Computed values

| crystal | space group | system | theory | biaxial elastic modulus M at small strain [GPa] |
|---|---|---|---|---|
| lithium niobium oxide LiNbO3 | R3c, No. 161 | LiNbO3 structure, (10-10) biaxial tension, equal in-plane strains, zero out-of-plane normal stress | r²SCAN | 252 |